DFT results

Q: What does r²SCAN give for Al3As2Sb (#119) (+1.5% [001] uniaxial strain)?
A: The calculated lowest direct band-gap energy E_dir is 1.597 eV.